Calculated properties

Within r2SCAN+rVV10 on rev-vdW-DF2 geometries, an ordered monolayer of the thiol C7H8S (R-SH → RS* + H*, R = benzyl, H* on a surface anion) on bare ZnO(10-10) in the wurtzite structure (2.39 molecules/nm², 2 per cell) (remark: not checked against measurements) is found to have a per-molecule reaction energy ΔEr (from the uncoated surface and gaseous reactant, ΔEr < 0 favorable) of -2.65 eV. Within BEEF-vdW on rev-vdW-DF2 geometries, an ordered monolayer of the phosphonic acid C12H27O3P (R-PO(OH)2 → RPO3* + H2, R = dodecyl) on bare Pt(111) substrate (5 molecules/nm², 1 per cell) (remark: not checked against measurements) is found to have a per-molecule reaction energy ΔEr (from the uncoated surface and gaseous reactant, ΔEr < 0 favorable) of 0.23 eV and a work function of the surface without the monolayer of 5.92 eV.